missing O atom with H added, near the boundary of amorphous Al2O3 on amorphous SiO2, at a depth of 0.5 Å in amorphous SiO2 from interface 1; r²SCAN (remark: one site in one model; includes a wider rearrangement of the stack; not checked against measurements); binding energy relative to interstitial H 4.3 Å into amorphous SiO2, bound positive, Fermi level at the amorphous Al2O3 conduction band edge 0.85 eV